{"compound": "C₁₁H₁₅NO", "space_group": "P1̄, no. 2", "method": "r²SCAN+rVV10", "mean electron mass [electron masses]": 2.20}
{"compound": "YMnCl₆", "space_group": "C2, no. 5", "method": "r²SCAN+U+rVV10", "mean electron mass [electron masses]": 3.20}